Simulation summary

At the DFT-HSE06 level, the Sn–vacancy pair (V_Si–Sn_Si) in Si-I (charge +1, spin 1/2, about C2h symmetry, nucleus: Si with 3 Si at 2.35 to 2.39 Å and 1 Sn at 2.87 Å, with the most spin, mean of 2 alike) (remark: sensitive to the k-mesh; the isotropic part lacks core polarization) shows a principal ²⁹Si hyperfine value (smallest in size) of -127 MHz, a principal ²⁹Si hyperfine value (middle in size) of -128 MHz and a principal ²⁹Si hyperfine value (largest in size) of -198 MHz.

At the DFT-HSE06 level, a H–C defect pair (H_i–C_N) in sinoite (Si2N2O) (charge -1, spin 1/2, about C1 symmetry, nucleus: Si with 1 O at 1.63 Å, 2 N at 1.73 to 1.75 Å and 1 C at 1.77 Å, 2.65 Å from the atom with the most spin) (remark: this charge is never the stable one; the isotropic part lacks core polarization) shows a principal ²⁹Si hyperfine value (smallest in size) of 4.61 MHz, a principal ²⁹Si hyperfine value (middle in size) of 12.3 MHz and a principal ²⁹Si hyperfine value (largest in size) of 12.5 MHz.

At the DFT-HSE06 level, a vacancy–Ti defect pair (V_N–Ti_Si) in beta-Si3N4 (charge -3, spin 1, on the N site with 3 Si at a mean 1.74 Å, about Cs symmetry, nucleus: Si with 4 N at 1.71 to 1.75 Å, 5.14 Å from the atom with the most spin, mean of 2 alike) (remark: the ground state is unsure; the isotropic part lacks core polarization) shows a principal ²⁹Si hyperfine value (smallest in size) of -5.06 MHz, a principal ²⁹Si hyperfine value (middle in size) of -5.19 MHz and a principal ²⁹Si hyperfine value (largest in size) of -5.96 MHz.

According to DFT-HSE06, Mg on Si's site next to a vacancy of Si in 4H-SiC in P63mc (4H polytype, charge +1, spin 3/2, on the quasi-cubic site of Si and the quasi-cubic site of Si, about C1 symmetry, nucleus: Si with 4 C at 1.85 to 1.90 Å, 1.85 Å from the atom with the most spin) (remark: a state with opposed spins is lower; the ground state is unsure; the isotropic part lacks core polarization) has a principal ²⁹Si hyperfine value (smallest in size) of 17.9 MHz, a principal ²⁹Si hyperfine value (middle in size) of 18.6 MHz and a principal ²⁹Si hyperfine value (largest in size) of 19.7 MHz.

At the DFT-HSE06 level, Zr substituting for Si (Zr_Si) in α-quartz SiO2 in P3221 (charge -1, spin 1/2, about C2 symmetry, nucleus: Si with 4 O at 1.58 to 1.63 Å, 3.21 Å from the atom with the most spin, mean of 2 alike) (remark: a lower, rearranged state exists; the isotropic part lacks core polarization) shows a principal ²⁹Si hyperfine value (smallest in size) of 0.89 MHz, a principal ²⁹Si hyperfine value (middle in size) of 1.35 MHz and a principal ²⁹Si hyperfine value (largest in size) of 2.12 MHz.

At the DFT-HSE06 level, a native Si interstitial (Si_i) in zincblende SiGe in F-43m (an ordered alloy, charge +1, spin 1/2, about C1 symmetry, nucleus: Si with 1 Si at 2.34 Å and 3 Ge at 2.40 to 2.41 Å, 3.39 Å from the atom with the most spin) (remark: this charge is never the stable one; sensitive to the k-mesh; the isotropic part lacks core polarization) shows a principal ²⁹Si hyperfine value (smallest in size) of -28.1 MHz, a principal ²⁹Si hyperfine value (middle in size) of -30.3 MHz and a principal ²⁹Si hyperfine value (largest in size) of -33.7 MHz.